C on O's site next to Cl on O's site in monoclinic ZrO2 in P21/c (charge -2, spin 1/2, on the O site with 4 Zr at a mean 2.21 Å and the O site with 3 Zr at a mean 2.09 Å, about C1 symmetry, nucleus: Zr with 6 O at 2.11 to 2.28 Å and 1 Cl at 2.41 Å, with the most spin) was studied in r2SCAN on HSE06 geometries (remark: hardly checked against measurements for such a metal; the orbital term is left out, and may be large; the isotropic part lacks core polarization; in a test radical the isotropic part was over 25% off the all-electron value), where its axial hyperfine parameter b of ⁹¹Zr (defined by A∥ = a + 2b) equals -8.24 MHz.
A substitutional C impurity at the O site paired with a substitutional Y impurity at the Hf site in HZO in Pc (polar orthorhombic phase, Hf and Zr in alternate (001) planes, charge 0, spin 1/2, on the O site with 2 Hf and 2 Zr at a mean 2.19 Å, about C1 symmetry, nucleus: Zr with 7 O at 1.99 to 2.28 Å, 4.54 Å from the atom with the most spin) was studied in DD-PBE0 on HSE06 geometries (remark: this charge is never the stable one; the isotropic part lacks core polarization), where its axial hyperfine parameter b of ⁹¹Zr (defined by A∥ = a + 2b) equals -0.98 MHz.
Within r2SCAN on HSE06 geometries, Hf on Al's site next to Zr on Al's site in wurtzite AlN in P63mc (charge +1, spin 1/2, about C1 symmetry, nucleus: Zr with 4 N at 2.04 to 2.10 Å, part of the defect and with the most spin) (remark: hardly checked against measurements for such a metal; the orbital term is left out, and may be large; the isotropic part lacks core polarization; in a test radical the isotropic part was over 25% off the all-electron value) is found to have an axial hyperfine parameter b of ⁹¹Zr (defined by A∥ = a + 2b) of -27.0 MHz.
Within PBEsol on HSE06 geometries, interstitial H next to interstitial H in ZrSiO4 in I41/amd (charge -1, spin 1/2, about C1 symmetry, nucleus: Zr with 8 O at 2.15 to 2.30 Å and 2 H at 2.29 to 2.46 Å, 3.63 Å from the atom with the most spin) (remark: hardly checked against measurements for such a metal; this charge is never the stable one; the orbital term is left out, and may be large; the isotropic part lacks core polarization) is found to have an axial hyperfine parameter b of ⁹¹Zr (defined by A∥ = a + 2b) of 7.40 MHz.